Simulation summary

## La2RuSi [R3m], (11-20) surface, 8.4 Å film
r2SCAN results
⟨d_NN⟩: 2.631 Å
film thickness measured between the outermost atomic centers: 6.732 Å
smallest interatomic separation: 2.360 Å

## Au2Cu [Pnma], (010) surface, 6.0 Å film
PBEsol results
⟨d_NN⟩: 2.636 Å
film thickness measured between the outermost atomic centers: 4.107 Å
smallest interatomic separation: 2.627 Å

## tetragonal BaAu2GaGe (1 0 0) surface [P4/nmm], 9.2 Å film
r2SCAN results
⟨d_NN⟩: 2.777 Å
film thickness measured between the outermost atomic centers: 7.084 Å
smallest interatomic separation: 2.542 Å

## tetragonal Ca3Mg4Sc (1 1 0) surface [P4/mmm], 5.3 Å film
r2SCAN results
⟨d_NN⟩: 3.172 Å
film thickness measured between the outermost atomic centers: 4.304 Å
smallest interatomic separation: 2.933 Å

## orthorhombic AuAg (0 0 1) surface [Pmma], 5.0 Å film
r2SCAN results
⟨d_NN⟩: 2.821 Å
film thickness measured between the outermost atomic centers: 2.874 Å
smallest interatomic separation: 2.821 Å

## monoclinic CuSnSbSe3 (0 1 0) surface [P2_1/m], 4.0 Å film
PBEsol results
⟨d_NN⟩: 2.490 Å
film thickness measured between the outermost atomic centers: 2.398 Å
smallest interatomic separation: 2.327 Å

## tetragonal Cu2ZnI4 (1 0 1) surface [I-42m], 5.3 Å film
HSE06 results
⟨d_NN⟩: 2.544 Å
film thickness measured between the outermost atomic centers: 4.155 Å
smallest interatomic separation: 2.534 Å

## Nb4NiInC2 [P-6m2], (11-20) surface, 7.8 Å film
r2SCAN results
⟨d_NN⟩: 2.268 Å
film thickness measured between the outermost atomic centers: 6.375 Å
smallest interatomic separation: 2.054 Å

## tetragonal UPTe (1 0 0) surface [I4/mmm], 4.0 Å film
PBEsol results
⟨d_NN⟩: 2.687 Å
film thickness measured between the outermost atomic centers: 3.904 Å
smallest interatomic separation: 2.417 Å

## orthorhombic RuB (0 1 0) surface [Immm], 12.3 Å film
r2SCAN results
⟨d_NN⟩: 1.945 Å
film thickness measured between the outermost atomic centers: 11.41 Å
smallest interatomic separation: 1.724 Å

## tetragonal Nb5Mo4Al (1 1 0) surface [P4/mmm], 9.1 Å film
r2SCAN results
⟨d_NN⟩: 2.685 Å
film thickness measured between the outermost atomic centers: 7.748 Å
smallest interatomic separation: 2.613 Å

## CaLa2Pt2PdSn3 [Amm2], (110) surface, 7.9 Å film
r2SCAN results
⟨d_NN⟩: 2.786 Å
film thickness measured between the outermost atomic centers: 7.280 Å
smallest interatomic separation: 2.592 Å

## orthorhombic Sc2ZnN (0 0 1) surface [Cmcm], 13.3 Å film
r2SCAN results
⟨d_NN⟩: 2.299 Å
film thickness measured between the outermost atomic centers: 11.16 Å
smallest interatomic separation: 2.160 Å

## trigonal Ba2CdZnO2S2 (11-20) surface [P3m1], 4.1 Å film
HSE06 results
⟨d_NN⟩: 2.156 Å
film thickness measured between the outermost atomic centers: 2.246 Å
smallest interatomic separation: 1.834 Å

## cubic LaYAgZn (1 1 0) surface [F-43m], 12.9 Å film
r2SCAN results
⟨d_NN⟩: 3.064 Å
film thickness measured between the outermost atomic centers: 10.80 Å
smallest interatomic separation: 2.997 Å

## TiPd2, (001)-cut slab, about 9 Å thick, with Co for the outermost Pd
PBEsol results
⟨d_NN⟩: 2.567 Å
thickness excluding van der Waals radii: 6.728 Å
first-neighbor distance from a substitutional site to the film's host atoms: 2.559 Å

## Ni2InSn2, (100)-cut slab, about 9 Å thick ({100} on the underlying tetragonal axes), with Bi for the outermost Sn
PBEsol results
⟨d_NN⟩: 2.596 Å
thickness excluding van der Waals radii: 7.180 Å
first-neighbor distance from a substitutional site to the film's host atoms: 2.708 Å

## cubic TiIrPdCu (1 1 0) surface [F-43m], 4.3 Å film
r2SCAN results
⟨d_NN⟩: 2.510 Å
film thickness measured between the outermost atomic centers: 2.295 Å
smallest interatomic separation: 2.464 Å

## YAlCO [P63mc], (11-20) surface, 8.6 Å film
HSE06 results
⟨d_NN⟩: 1.945 Å
film thickness measured between the outermost atomic centers: 6.886 Å
smallest interatomic separation: 1.725 Å

## trigonal Ba2Ag (10-10) surface [P-3m1], 4.1 Å film
r2SCAN results
⟨d_NN⟩: 3.252 Å
film thickness measured between the outermost atomic centers: 2.005 Å
smallest interatomic separation: 3.252 Å

## orthorhombic Ag5Al (0 1 0) surface [Cmmm], 12.1 Å film
r2SCAN results
⟨d_NN⟩: 2.803 Å
film thickness measured between the outermost atomic centers: 9.927 Å
smallest interatomic separation: 2.771 Å

## orthorhombic FeCo6Ni5 (0 0 1) surface [Immm], 10.3 Å film
PBEsol results
⟨d_NN⟩: 2.398 Å
film thickness measured between the outermost atomic centers: 8.529 Å
smallest interatomic separation: 2.379 Å

## rhombohedral SrCaRhGa (11-20) surface [R3m], 10.6 Å film
r2SCAN results
⟨d_NN⟩: 2.724 Å
film thickness measured between the outermost atomic centers: 8.828 Å
smallest interatomic separation: 2.366 Å

## CsBF4 [Pnma], (010) surface, 8.7 Å film
HSE06 results
⟨d_NN⟩: 1.667 Å
film thickness measured between the outermost atomic centers: 8.068 Å
smallest interatomic separation: 1.384 Å

## monoclinic SrCuBiS3 (0 1 0) surface [P2_1/m], 7.9 Å film
r2SCAN results
⟨d_NN⟩: 2.506 Å
film thickness measured between the outermost atomic centers: 6.440 Å
smallest interatomic separation: 2.252 Å

## rhombohedral Ba3As (11-20) surface [R-3m], 6.9 Å film
r2SCAN results
⟨d_NN⟩: 3.436 Å
film thickness measured between the outermost atomic centers: 4.507 Å
smallest interatomic separation: 3.053 Å

## orthorhombic AuAg5Zn6 (0 1 0) surface [Cmmm], 19.7 Å film
r2SCAN results
⟨d_NN⟩: 2.677 Å
film thickness measured between the outermost atomic centers: 18.03 Å
smallest interatomic separation: 2.636 Å

## tetragonal DyMn2Ge2 (1 0 0) surface [I4/mmm], 3.9 Å film
PBEsol results
⟨d_NN⟩: 2.496 Å
film thickness measured between the outermost atomic centers: 2.616 Å
smallest interatomic separation: 2.382 Å

## orthorhombic MgNiSi (0 1 0) surface [Pnma], 5.9 Å film
r2SCAN results
⟨d_NN⟩: 2.381 Å
film thickness measured between the outermost atomic centers: 4.404 Å
smallest interatomic separation: 2.240 Å

## monoclinic Li5CuO4 (1 0 0) surface [C2/m], 4.5 Å film
HSE06 results
⟨d_NN⟩: 1.752 Å
film thickness measured between the outermost atomic centers: 4.055 Å
smallest interatomic separation: 1.738 Å

## hexagonal Ti2CoGa3 (10-10) surface [P6_3/mmc], 4.3 Å film
r2SCAN results
⟨d_NN⟩: 2.528 Å
film thickness measured between the outermost atomic centers: 3.148 Å
smallest interatomic separation: 2.486 Å

## BeCN2 [I-42d], (110) surface, 5.4 Å film
HSE06 results
⟨d_NN⟩: 1.315 Å
film thickness measured between the outermost atomic centers: 3.976 Å
smallest interatomic separation: 1.176 Å